Calculated properties

[PET-MAD-S 1.6 (machine-learned potential)] AuSbS₂ [P1̄]: bulk modulus = 21 GPa
[SevenNet-0 (machine-learned potential)] Ga₂Fe₄Mn₂C [P4/mmm]: bulk modulus = 161 GPa
[PBEsol] CaPdO3 [P6322]: bulk modulus = 106 GPa
[rVV10] ZnSnSSe [P3m1]: bulk modulus = 29 GPa
[SevenNet-l3i5 (machine-learned potential)] Ir₂Ti₂Y [I4/mmm] (remark: doubtful: it relaxed to a cell whose proportions differ from the given one's by over 8%): bulk modulus = 134 GPa
[rev-vdW-DF2] Ba₄As [Pm3̄m]: bulk modulus = 17 GPa
[PET-OMat-S (machine-learned potential)] Co₁₂W₂Ta [I4/m]: bulk modulus = 203 GPa
[PBEsol] ordered Sc₀.₅In₀.₁₂₅Al₀.₃₇₅N [R3m]: bulk modulus = 222 GPa